r2SCAN run on Mg3Co2H12 (space group P-3), no spin finished: cell volume per atom = 7.3 Å³ per atom